Relaxed structures from a DFT study of SF6 adsorbed on bare Si0.5Ge0.5(100), with buckled dimers (p(2×2))

They can include metastable forms and reference structures, such as a clean host or a free molecule. Learned potentials proposed many of the starting structures, and made any amorphous part.

A slab (F6Ge28H16SSi28), relaxed in r2SCAN+rVV10 with the first 32 atoms held:
79
Lattice="11.0667 0 0 0 11.0667 0 0 0 31" pbc="T T F"
H 3.598 0.842 5.015
H 9.121 0.841 5.006
H 4.704 1.916 5.021
H 10.257 1.954 5.036
H 0.807 3.582 5.037
H 6.372 3.599 5.017
H 1.93 4.685 5.029
H 7.483 4.721 5.046
H 9.133 6.326 5.044
H 3.584 6.371 5
H 4.724 7.489 5.036
H 10.237 7.505 5.044
H 0.831 9.102 5.049
H 6.342 9.119 5.042
H 1.928 10.234 5.017
H 7.467 10.225 5.018
Ge 2.767 0 5.959
Ge 8.3 0 5.959
Si 0 2.767 5.959
Ge 5.533 2.767 5.959
Ge 2.767 5.533 5.959
Si 8.3 5.533 5.959
Si 0 8.3 5.959
Si 5.533 8.3 5.959
Si 1.383 1.383 7.343
Ge 6.917 1.383 7.343
Si 4.15 4.15 7.343
Ge 9.683 4.15 7.343
Si 1.383 6.917 7.343
Si 6.917 6.917 7.343
Ge 4.15 9.683 7.343
Ge 9.683 9.683 7.343
Si 2.71 2.83 8.671
Si 0.041 5.524 8.701
Ge 5.546 5.515 8.725
Ge 2.772 8.252 8.74
Si 8.242 8.328 8.685
Si 5.539 11.063 8.718
Ge 0.008 0.03 8.765
Ge 8.349 2.715 8.788
Ge 4.092 1.405 9.98
Ge 9.638 6.912 9.969
Si 1.416 9.673 10.048
Si 1.351 4.146 10.136
Si 6.952 4.133 10.06
Si 9.734 1.379 10.24
Ge 4.186 6.902 10.228
Ge 6.891 9.69 10.175
Ge 5.536 2.767 11.411
Si 8.275 5.541 11.353
Ge 11.049 8.312 11.386
Si 2.763 11.052 11.353
Si 0.042 2.767 11.576
Ge 2.73 5.493 11.622
Si 5.542 8.311 11.639
Ge 8.348 11.053 11.656
Si 1.485 1.33 12.835
Si 4.066 9.748 12.844
Ge 9.621 4.211 12.867
Si 7.021 6.888 12.853
Ge 6.997 1.528 13.042
Ge 4.062 3.989 13.044
Ge 1.46 7.086 13.015
Si 9.646 9.507 12.983
Si 4.866 0.713 13.644
Si 6.183 4.849 13.635
Si 0.651 10.357 13.597
Si 10.397 6.314 13.657
Ge 3.112 2.187 14.529
Ge 7.9 3.342 14.534
Ge 8.662 7.821 14.489
Ge 2.405 8.889 14.493
F 8.683 0.131 16.089
F 10.606 1.256 16.089
F 10.575 10.172 16.666
S 9.814 0.399 17.156
F 9.06 1.689 17.636
F 10.95 0.663 18.209
F 9.028 10.604 18.207

A slab (F6Ge28H16SSi28), relaxed in r2SCAN+rVV10 with the first 32 atoms held:
79
Lattice="11.0667 0 0 0 11.0667 0 0 0 31" pbc="T T F"
H 3.598 0.842 5.015
H 9.121 0.841 5.006
H 4.704 1.916 5.021
H 10.257 1.954 5.036
H 0.807 3.582 5.037
H 6.372 3.599 5.017
H 1.93 4.685 5.029
H 7.483 4.721 5.046
H 9.133 6.326 5.044
H 3.584 6.371 5
H 4.724 7.489 5.036
H 10.237 7.505 5.044
H 0.831 9.102 5.049
H 6.342 9.119 5.042
H 1.928 10.234 5.017
H 7.467 10.225 5.018
Ge 2.767 0 5.959
Ge 8.3 0 5.959
Si 0 2.767 5.959
Ge 5.533 2.767 5.959
Ge 2.767 5.533 5.959
Si 8.3 5.533 5.959
Si 0 8.3 5.959
Si 5.533 8.3 5.959
Si 1.383 1.383 7.343
Ge 6.917 1.383 7.343
Si 4.15 4.15 7.343
Ge 9.683 4.15 7.343
Si 1.383 6.917 7.343
Si 6.917 6.917 7.343
Ge 4.15 9.683 7.343
Ge 9.683 9.683 7.343
Si 2.71 2.829 8.672
Si 0.042 5.525 8.703
Ge 5.545 5.516 8.723
Ge 2.772 8.252 8.74
Si 8.242 8.327 8.685
Si 5.538 11.063 8.719
Ge 0.008 0.031 8.763
Ge 8.35 2.714 8.788
Ge 4.096 1.41 9.984
Ge 9.642 6.918 9.972
Si 1.42 9.68 10.044
Si 1.351 4.144 10.138
Si 6.956 4.138 10.056
Si 9.733 1.377 10.24
Ge 4.184 6.897 10.228
Ge 6.889 9.685 10.175
Ge 5.542 2.775 11.411
Si 8.28 5.543 11.351
Ge 11.059 8.32 11.385
Si 2.767 11.053 11.355
Si 0.042 2.764 11.577
Ge 2.729 5.489 11.626
Si 5.54 8.303 11.639
Ge 8.347 11.048 11.653
Si 1.479 1.321 12.837
Si 4.06 9.735 12.844
Ge 9.614 4.201 12.866
Si 7.016 6.875 12.853
Ge 6.994 1.522 13.034
Ge 1.449 7.081 13.009
Si 9.639 9.501 12.986
Ge 4.059 3.983 13.051
Si 4.866 0.698 13.635
Si 6.184 4.833 13.646
Si 10.387 6.305 13.649
Si 0.642 10.35 13.606
Ge 3.119 2.169 14.522
Ge 7.907 3.321 14.543
Ge 8.656 7.811 14.489
Ge 2.398 8.876 14.493
F 0.52 4.333 16.147
F 2.441 5.458 16.069
F 0.57 6.489 16.702
S 1.347 5.2 17.177
F 2.118 3.915 17.642
F 2.17 6.071 18.192
F 0.25 4.944 18.272

A slab (F6Ge28H16SSi28), relaxed in r2SCAN+rVV10 with the first 32 atoms held:
79
Lattice="11.0667 0 0 0 11.0667 0 0 0 31" pbc="T T F"
H 3.598 0.842 5.015
H 9.121 0.841 5.006
H 4.704 1.916 5.021
H 10.257 1.954 5.036
H 0.807 3.582 5.037
H 6.372 3.599 5.017
H 1.93 4.685 5.029
H 7.483 4.721 5.046
H 9.133 6.326 5.044
H 3.584 6.371 5
H 4.724 7.489 5.036
H 10.237 7.505 5.044
H 0.831 9.102 5.049
H 6.342 9.119 5.042
H 1.928 10.234 5.017
H 7.467 10.225 5.018
Ge 2.767 0 5.959
Ge 8.3 0 5.959
Si 0 2.767 5.959
Ge 5.533 2.767 5.959
Ge 2.767 5.533 5.959
Si 8.3 5.533 5.959
Si 0 8.3 5.959
Si 5.533 8.3 5.959
Si 1.383 1.383 7.343
Ge 6.917 1.383 7.343
Si 4.15 4.15 7.343
Ge 9.683 4.15 7.343
Si 1.383 6.917 7.343
Si 6.917 6.917 7.343
Ge 4.15 9.683 7.343
Ge 9.683 9.683 7.343
Si 2.71 2.83 8.671
Si 0.041 5.524 8.701
Ge 5.546 5.515 8.725
Ge 2.772 8.252 8.74
Si 8.241 8.328 8.685
Si 5.538 11.063 8.717
Ge 0.008 0.03 8.765
Ge 8.349 2.715 8.788
Ge 4.09 1.404 9.98
Ge 9.636 6.91 9.969
Si 1.415 9.672 10.048
Si 1.351 4.147 10.136
Si 6.951 4.132 10.06
Si 9.734 1.38 10.24
Ge 4.187 6.902 10.228
Ge 6.891 9.69 10.175
Ge 5.534 2.766 11.411
Si 8.274 5.54 11.353
Ge 11.047 8.31 11.385
Si 2.761 11.051 11.354
Si 0.042 2.767 11.576
Ge 2.73 5.494 11.622
Si 5.542 8.312 11.638
Ge 8.348 11.053 11.656
Si 1.486 1.332 12.837
Si 4.066 9.749 12.844
Ge 9.622 4.212 12.866
Si 7.022 6.89 12.853
Ge 6.998 1.529 13.041
Ge 4.063 3.99 13.043
Ge 1.461 7.087 13.015
Si 9.647 9.507 12.981
Si 4.867 0.714 13.644
Si 6.184 4.851 13.634
Si 0.652 10.36 13.597
Si 10.399 6.314 13.656
Ge 3.114 2.189 14.529
Ge 7.901 3.344 14.532
Ge 8.663 7.822 14.488
Ge 2.406 8.89 14.493
F 8.651 0.118 16.057
F 10.565 1.255 16.098
F 10.542 10.164 16.647
S 9.765 0.379 17.142
F 8.996 1.657 17.628
F 10.884 0.638 18.214
F 8.971 10.565 18.172

A slab (F6Ge28H16SSi28), relaxed in r2SCAN+rVV10 with the first 32 atoms held:
79
Lattice="11.0667 0 0 0 11.0667 0 0 0 31" pbc="T T F"
H 3.598 0.842 5.015
H 9.121 0.841 5.006
H 4.704 1.916 5.021
H 10.257 1.954 5.036
H 0.807 3.582 5.037
H 6.372 3.599 5.017
H 1.93 4.685 5.029
H 7.483 4.721 5.046
H 9.133 6.326 5.044
H 3.584 6.371 5
H 4.724 7.489 5.036
H 10.237 7.505 5.044
H 0.831 9.102 5.049
H 6.342 9.119 5.042
H 1.928 10.234 5.017
H 7.467 10.225 5.018
Ge 2.767 0 5.959
Ge 8.3 0 5.959
Si 0 2.767 5.959
Ge 5.533 2.767 5.959
Ge 2.767 5.533 5.959
Si 8.3 5.533 5.959
Si 0 8.3 5.959
Si 5.533 8.3 5.959
Si 1.383 1.383 7.343
Ge 6.917 1.383 7.343
Si 4.15 4.15 7.343
Ge 9.683 4.15 7.343
Si 1.383 6.917 7.343
Si 6.917 6.917 7.343
Ge 4.15 9.683 7.343
Ge 9.683 9.683 7.343
Si 2.71 2.83 8.671
Si 0.041 5.525 8.702
Ge 5.546 5.515 8.724
Ge 2.772 8.253 8.741
Si 8.242 8.327 8.686
Si 5.539 11.061 8.717
Ge 0.009 0.029 8.766
Ge 8.35 2.715 8.787
Ge 4.089 1.401 9.977
Ge 9.637 6.912 9.972
Si 1.353 4.149 10.137
Si 6.951 4.131 10.057
Si 1.414 9.671 10.051
Si 9.735 1.38 10.24
Ge 4.186 6.902 10.229
Ge 6.89 9.688 10.175
Ge 5.531 2.764 11.402
Si 8.273 5.539 11.352
Ge 11.049 8.31 11.393
Si 2.761 11.051 11.355
Si 0.043 2.77 11.575
Ge 2.732 5.494 11.625
Si 5.542 8.309 11.641
Ge 8.348 11.052 11.653
Si 1.486 1.336 12.837
Si 4.067 9.75 12.844
Ge 9.622 4.213 12.865
Si 7.023 6.886 12.855
Ge 6.997 1.532 13.033
Ge 4.073 3.988 13.036
Ge 1.463 7.085 13.024
Si 9.641 9.51 12.988
Si 4.868 0.716 13.64
Si 6.194 4.843 13.635
Si 0.645 10.367 13.6
Si 10.398 6.314 13.66
Ge 3.12 2.194 14.526
Ge 7.91 3.332 14.54
Ge 8.659 7.82 14.493
Ge 2.399 8.901 14.488
F 3.064 5.629 16.073
F 5.003 6.725 16.136
F 4.921 4.576 16.715
S 4.163 5.881 17.177
F 3.413 7.183 17.629
F 3.329 5.033 18.202
F 5.266 6.132 18.267

A slab (F6Ge28H16SSi28), relaxed in r2SCAN+rVV10 with the first 32 atoms held:
79
Lattice="11.0667 0 0 0 11.0667 0 0 0 31" pbc="T T F"
H 3.598 0.842 5.015
H 9.121 0.841 5.006
H 4.704 1.916 5.021
H 10.257 1.954 5.036
H 0.807 3.582 5.037
H 6.372 3.599 5.017
H 1.93 4.685 5.029
H 7.483 4.721 5.046
H 9.133 6.326 5.044
H 3.584 6.371 5
H 4.724 7.489 5.036
H 10.237 7.505 5.044
H 0.831 9.102 5.049
H 6.342 9.119 5.042
H 1.928 10.234 5.017
H 7.467 10.225 5.018
Ge 2.767 0 5.959
Ge 8.3 0 5.959
Si 0 2.767 5.959
Ge 5.533 2.767 5.959
Ge 2.767 5.533 5.959
Si 8.3 5.533 5.959
Si 0 8.3 5.959
Si 5.533 8.3 5.959
Si 1.383 1.383 7.343
Ge 6.917 1.383 7.343
Si 4.15 4.15 7.343
Ge 9.683 4.15 7.343
Si 1.383 6.917 7.343
Si 6.917 6.917 7.343
Ge 4.15 9.683 7.343
Ge 9.683 9.683 7.343
Si 2.716 2.818 8.672
Si 0.048 5.516 8.707
Ge 5.535 5.535 8.721
Ge 2.761 8.266 8.748
Si 8.249 8.307 8.682
Si 5.538 11.056 8.716
Ge 0.015 0.029 8.764
Ge 8.342 2.735 8.783
Ge 4.095 1.39 9.987
Si 6.947 4.165 10.049
Ge 9.653 6.911 9.981
Si 1.374 4.144 10.143
Si 1.411 9.686 10.078
Si 9.738 1.396 10.213
Ge 4.16 6.9 10.235
Ge 6.886 9.658 10.158
Ge 5.498 2.819 11.35
Si 8.28 5.548 11.361
Ge 0.006 8.291 11.392
Si 2.767 11.06 11.405
Si 0.067 2.741 11.567
Si 5.517 8.316 11.646
Ge 8.351 11.046 11.582
Ge 2.732 5.488 11.656
Ge 9.691 4.23 12.813
Si 6.951 6.836 12.844
Si 1.527 1.384 12.897
Ge 6.837 1.399 12.872
Si 9.753 9.639 12.925
Si 4.016 9.686 12.909
Ge 4.148 3.995 13.011
Ge 1.373 7.048 12.997
Si 4.745 0.672 13.699
Si 0.748 10.409 13.666
Ge 7.77 3.335 14.01
Si 6.004 5.063 14.102
Si 10.593 6.025 14.112
Ge 8.825 7.738 14.07
Ge 2.372 8.79 14.527
Ge 3.129 2.286 14.569
F 9.955 1.939 15.174
F 5.707 5.494 15.613
F 10.864 5.574 15.627
F 8.353 8.168 15.701
F 8.062 0.808 15.805
S 8.461 2.345 16.017
F 6.871 2.592 16.592

A slab (F6Ge28H16SSi28), relaxed in r2SCAN+rVV10 with the first 32 atoms held:
79
Lattice="11.0667 0 0 0 11.0667 0 0 0 31" pbc="T T F"
H 3.598 0.842 5.015
H 9.121 0.841 5.006
H 4.704 1.916 5.021
H 10.257 1.954 5.036
H 0.807 3.582 5.037
H 6.372 3.599 5.017
H 1.93 4.685 5.029
H 7.483 4.721 5.046
H 9.133 6.326 5.044
H 3.584 6.371 5
H 4.724 7.489 5.036
H 10.237 7.505 5.044
H 0.831 9.102 5.049
H 6.342 9.119 5.042
H 1.928 10.234 5.017
H 7.467 10.225 5.018
Ge 2.767 0 5.959
Ge 8.3 0 5.959
Si 0 2.767 5.959
Ge 5.533 2.767 5.959
Ge 2.767 5.533 5.959
Si 8.3 5.533 5.959
Si 0 8.3 5.959
Si 5.533 8.3 5.959
Si 1.383 1.383 7.343
Ge 6.917 1.383 7.343
Si 4.15 4.15 7.343
Ge 9.683 4.15 7.343
Si 1.383 6.917 7.343
Si 6.917 6.917 7.343
Ge 4.15 9.683 7.343
Ge 9.683 9.683 7.343
Si 2.717 2.81 8.669
Si 0.034 5.527 8.703
Ge 5.547 5.522 8.723
Ge 2.763 8.273 8.736
Si 8.251 8.314 8.694
Si 5.547 11.047 8.715
Ge 0 0.042 8.766
Ge 8.342 2.728 8.786
Ge 4.105 1.385 9.978
Ge 9.65 6.911 10.004
Si 1.345 4.128 10.114
Si 6.955 4.153 10.066
Si 1.409 9.691 10.052
Si 9.708 1.381 10.241
Ge 4.185 6.926 10.21
Ge 6.91 9.686 10.181
Ge 5.574 2.734 11.362
Si 8.279 5.537 11.404
Ge 11.036 8.354 11.383
Si 2.767 11.053 11.362
Si 0.01 2.787 11.567
Ge 2.72 5.5 11.556
Si 5.562 8.295 11.643
Ge 8.336 11.059 11.681
Si 1.399 1.294 12.787
Si 4.126 9.777 12.833
Ge 4.207 4.114 12.901
Ge 9.573 4.14 12.936
Si 7.056 6.928 12.914
Ge 1.326 6.956 12.944
Ge 6.909 1.516 13.006
Si 9.7 9.538 12.972
Si 6.298 4.87 13.711
Si 10.282 6.254 13.709
Ge 3.267 2.156 14.004
Si 0.433 10.611 14.049
Si 5.055 0.468 14.1
Ge 2.24 8.926 14.063
Ge 8.677 7.9 14.518
Ge 7.89 3.222 14.593
F 0.972 3.243 15.316
F 5.351 0.044 15.614
F 0.146 11.057 15.562
F 2.706 4.687 15.714
F 2.679 8.534 15.713
S 2.568 3.118 16.02
F 4.228 3.152 16.457

A slab (Ge28H16Si28), relaxed in r2SCAN+rVV10 with the first 32 atoms held:
72
Lattice="11.0667 0 0 0 11.0667 0 0 0 27" pbc="T T F"
H 3.598 0.842 5.015
H 9.121 0.841 5.006
H 4.704 1.916 5.021
H 10.257 1.954 5.036
H 0.807 3.582 5.037
H 6.372 3.599 5.017
H 1.93 4.685 5.029
H 7.483 4.721 5.046
H 9.133 6.326 5.044
H 3.584 6.371 5
H 4.724 7.489 5.036
H 10.237 7.505 5.044
H 0.831 9.102 5.049
H 6.342 9.119 5.042
H 1.928 10.234 5.017
H 7.467 10.225 5.018
Ge 2.767 0 5.959
Ge 8.3 0 5.959
Si 0 2.767 5.959
Ge 5.533 2.767 5.959
Ge 2.767 5.533 5.959
Si 8.3 5.533 5.959
Si 0 8.3 5.959
Si 5.533 8.3 5.959
Si 1.383 1.383 7.343
Ge 6.917 1.383 7.343
Si 4.15 4.15 7.343
Ge 9.683 4.15 7.343
Si 1.383 6.917 7.343
Si 6.917 6.917 7.343
Ge 4.15 9.683 7.343
Ge 9.683 9.683 7.343
Si 2.727 2.799 8.671
Si 0.047 5.508 8.698
Ge 5.536 5.539 8.722
Ge 2.75 8.287 8.743
Si 8.252 8.31 8.689
Si 5.56 11.043 8.716
Ge 11.052 0.052 8.764
Ge 8.336 2.733 8.793
Ge 4.126 1.381 9.981
Ge 9.655 6.891 9.972
Si 1.355 4.107 10.124
Si 6.942 4.172 10.057
Si 1.387 9.708 10.056
Ge 4.178 6.944 10.22
Ge 6.924 9.683 10.192
Si 9.697 1.383 10.258
Ge 5.588 2.736 11.37
Si 8.28 5.548 11.381
Ge 10.998 8.358 11.357
Si 2.771 11.057 11.369
Si 0.031 2.761 11.59
Ge 2.732 5.487 11.559
Si 5.548 8.317 11.66
Ge 8.341 11.058 11.715
Si 1.362 1.217 12.854
Ge 9.568 4.137 12.917
Ge 1.306 6.933 12.939
Si 7.069 6.948 12.899
Si 4.194 9.868 12.882
Ge 6.838 1.459 13.026
Ge 4.204 4.129 12.98
Si 9.767 9.575 12.987
Ge 3.475 1.94 13.732
Si 6.345 4.866 13.652
Si 10.237 6.277 13.675
Ge 2.074 9.105 13.682
Si 0.384 10.655 14.278
Si 5.137 0.366 14.395
Ge 7.872 3.2 14.531
Ge 8.682 7.936 14.486
